r2SCAN-D4/SMD//B3LYP-D4 with no outer waters and a literature proton hydration energy run on the aqueous equilibrium [TiO(C3H4O4)(H2O)4]²⁺ ⇌ [TiO(C3H3O4)(H2O)3]⁺ + H2O + H⁺, ligand, in any protonation state: malonate (remark: the same calculation in ωB97M-V/SMD missed its lab check; the method's mean absolute error on like measurements is 4.0 log units) finished: acidity constant pK_a at 25 °C = -8.1
PBE0-D3(BJ)/SMD//B3LYP-D4 with no outer waters and a literature proton hydration energy run on deprotonation of aqueous [Pb(C6H6O7)(H2O)5] to give [Pb(C6H5O7)(H2O)2]⁻, 3 H2O and H⁺, ligand, in any protonation state: citrate (remark: the same calculation in ωB97M-V/SMD missed its lab check; the method's mean absolute error on like measurements is 4.1 log units) finished: acidity constant pK_a at 25 °C = 1.4